crystal, symmetry, case, functional, remark, ΔE_sub [eV]
ordered W0.25Mo0.75Se0.5Te1.5, "Imm2, No. 44", "substitutional As impurity at the Se site (As_Se), 1 in 4", rVV10, -, 1.14
ZrTi2H3, "Pm, No. 6", "substitutional vanadium impurity at the Ti site (site 2 of 2), 1 in 8", GGA-PBE, -, 0.60
CoNi2Si6, "Immm, No. 71", "substitutional Fe impurity at the Co site (Fe_Co), 1 in 4", r²SCAN, -, 0.46
ordered W0.5Mo0.5SSe, "P-6m2, No. 187", "substitutional Cr impurity at the W site (Cr_W), 1 in 4", PBE+D3(BJ), doubtful, 0.28
Sn2SiGe3, "P3m1, No. 156", "substitutional Sb impurity at the Sn site (Sb_Sn) (next to 4 Sn), 1 in 12", r²SCAN, doubtful, 0.23
Be2Si2As3P, Pm, "Sb substituting for Si (next to 2 As and 2 P), 1 in 8", RPBE, doubtful: it includes the strain energy of another functional's geometry, 1.12
La5YO9, "Cm, No. 8", "substitutional P impurity at the O site (P_O) (site 1 of 9), 1 in 18", GGA-PBE, doubtful: it includes the strain energy of another functional's geometry, 5.48
Al7P2As5, "R3m, No. 160", "substitutional Ge impurity at the As site (Ge_As) (site 4 of 5), 1 in 15", r²SCAN, -, 2.24